crystal; symmetry; case; method; remark; formation energy E_f [eV]
WC-type niobium(III) nitride; -; neutral missing niobium atom, under -0.5% of biaxial strain in the (0001) plane, 36-atom cell, Nb-rich; SevenNet-l3i5 (machine-learned potential); -; 3.9
ordered Zn₀.₂₅Cd₀.₇₅Te; P-43m; neutral hydrogen at an interstitial site, 32-atom cell, from the pure elements; PBE+D3; doubtful: it includes the strain energy of another functional's geometry; 2.2
indium gallium zinc oxide (InGaZnO₄); Imma; neutral indium-on-gallium antisite, 28-atom cell, from the pure elements; PBEsol; -; 1.0
As1 Ru1 Sb1; Pmn2₁; neutral missing arsenic atom, under -1% of biaxial strain in the (010) plane (on the ordered crystal's own axes), 24-atom cell, from the pure elements; MACE-MPA-0 (machine-learned potential); -; 3.2
Pt2 Sn3; P6₃/mmc; neutral nitrogen at an interstitial site, 30-atom cell, Pt-rich; PET-MAD-S 1.6 (machine-learned potential); -; 2.4
Ga1 Mg1 N1; P4/nmm; neutral gallium-on-magnesium antisite, 24-atom cell, from the pure elements; PET-OMat-S (machine-learned potential); -; 1.6
PtSeTe; P3m1; neutral Te vacancy, 27-atom cell, from the pure elements; PBE; doubtful: it includes the strain energy of another functional's geometry; 1.8
Al5 Ba5 Pb1; P-6m2; neutral missing barium atom (14-fold site), 33-atom cell, from the pure elements; PBE; -; 1.5
As3 Ga2 In4 P3; Cm; neutral missing arsenic atom (next to 3 Ga and 1 In), 36-atom cell, from the pure elements; PBEsol; doubtful; 2.5
B1 Ga1 N1 Sb1; P3m1; neutral missing gallium atom, 36-atom cell, from the pure elements; PBE; doubtful: it includes the strain energy of another functional's geometry; -0.7
B-type scandium sesquioxide; -; neutral missing scandium atom (site 3 of 3), 45-atom cell, Sc-rich; SevenNet-l3i5 (machine-learned potential); -; 11.6
Al2 Au1 Cu1 O4; P-6m2; neutral missing oxygen atom (next to 3 Al and 1 Cu), 32-atom cell, from the pure elements; PBE; -; 5.3
MgC4H4O4; C2; neutral O vacancy (site 1 of 2), 26-atom cell, from the pure elements; r²SCAN; doubtful: it includes the strain energy of another functional's geometry; 5.0
Li1 Mn1 O4 Rh1; Imma; neutral manganese-on-rhodium antisite, 28-atom cell, from the pure elements; r²SCAN; doubtful: it includes the strain energy of another functional's geometry; -2.4
Li1 Pd7; Fm-3m; neutral missing palladium atom (next to 2 Li and 10 Pd), 32-atom cell, Pd-rich; r²SCAN; -; 1.3
magnesium monoxide (MgO); -; neutral missing oxygen atom, 32-atom cell, O-rich; AM05; doubtful: it includes the strain energy of another functional's geometry; 7.0
ordered Ta₀.₅Nb₀.₅C; P4/mmm; neutral tantalum-on-niobium antisite, 32-atom cell, from the pure elements; PBEsol; -; -0.1
Bi1 Nb6 Sb1; Pm-3; neutral niobium-on-bismuth antisite, 32-atom cell, from the pure elements; PBEsol; -; 0.2
Ga4 In2 P3 Sb3; Pmm2; neutral indium-on-gallium antisite (next to 4 P), 24-atom cell, from the pure elements; r2SCAN+D4; doubtful: it includes the strain energy of another functional's geometry; 0.0
Al1 In1 O3; P6₃/mmc; neutral missing oxygen atom (3-fold site), 30-atom cell, from the pure elements; SevenNet-0+D3(BJ) (machine-learned potential); -; 6.7
ordered In₀.₇₅Ga₀.₂₅N; R3m; neutral lithium at an interstitial site, 32-atom cell, from the pure elements; PBEsol; -; -0.2
alpha-cadmium indium selenide; -; neutral missing cadmium atom, 28-atom cell, from the pure elements; r²SCAN; -; 3.0
yttrium hexaboride (YB₆); Pm-3m; neutral boron self-interstitial, 28-atom cell, Y-rich; PET-OMAD-S (machine-learned potential); -; 3.5
Nb1 S4 Ti1; P-6m2; neutral niobium-on-titanium antisite, 24-atom cell, from the pure elements; r2SCAN+D3(BJ); doubtful: the cells may differ in a second way, such as a distortion that only some of them made, so their differences needn't come from the stated change; 0.7
ordered Al₀.₇₅Ga₀.₂₅P; P-43m; neutral missing aluminum atom, 32-atom cell, from the pure elements; PW91; doubtful: it includes the strain energy of another functional's geometry; 5.0
Au1 Li1 Zn2; Fm-3m; neutral gold-on-zinc antisite, 32-atom cell, from the pure elements; r2SCAN+D4; doubtful: it includes the strain energy of another functional's geometry; 0.1
Ga2 S2 Se2 Zn1; Cmm2; neutral missing gallium atom, 28-atom cell, from the pure elements; PBEsol; doubtful: it includes the strain energy of another functional's geometry; 3.5
lanthanum aluminium oxide (LaAlO₃); Imma; neutral missing oxygen atom (site 2 of 2), 40-atom cell, from the pure elements; MACE-MPA-0 (machine-learned potential); -; 6.2
ordered In₀.₅Ga₁.₅O₃; R3; neutral indium self-interstitial, 40-atom cell, from the pure elements; PW91; doubtful: it includes the strain energy of another functional's geometry; 7.7
C1 N2 Ti3; C2/m; neutral nitrogen-on-carbon antisite, 30-atom cell, from the pure elements; PBE; doubtful: it includes the strain energy of another functional's geometry; -1.7
Hf2TiC3; P-3m1; neutral Ti vacancy, 24-atom cell, from the pure elements; PET-MAD-S 1.6 (machine-learned potential); -; 9.5
boron nitride (BN); Fmm2; neutral missing nitrogen atom, 24-atom cell, B-rich; r²SCAN; doubtful: it includes the strain energy of another functional's geometry; 5.5